DFT results

[DFT (r2SCAN)] V_Si near the interface of HfO2 over SiO2 on Si(110), 0.6 Å into the Si from interface 4, the lower (110) face of Si against SiO2, at a site bonded to 1 O + 3 Si (remark: one site in one model; shallow levels aren't counted; the defect moves or rebonds away from this site; includes a wider rearrangement of the stack): stable charge across the gap of Si = 0.00 e
[HSE06 ΔSCF on r2SCAN geometries] a-InGaZnO (In:Ga:Zn = 5:1:6), O atom (of a hydroxyl; neighbours In at 2.12 Å (which has 5 O), In at 2.14 Å (5 O), In at 2.63 Å (6 O); H at 0.991 Å; 0.99 Å from the defect) at interstitial H (charge +1; as a hydroxyl; nearest metals Ga at 2.6 Å, In at 2.7 Å, In at 2.8 Å, In at 2.9 Å and Zn at 3.3 Å) (remark: a learned potential made the glass; without the cell's charged background, about 0.2 eV higher per unit of positive charge): core-level O 1s binding-energy shift (relative to its element's mean in the defect-free film) = 1.85 eV